Simulation summary

Task: estimate the PBEsol result for intermetallic ZrTiNi6 [Cmmm].
Answer: volume 12 Å³ per atom